Simulation summary

* TlSe-type InSe<sub>2</sub>Tl: derived from HSE06 and from an estimate of the branch point (r2SCAN) shifted branch-point energy relative to the valence band maximum 0.652 eV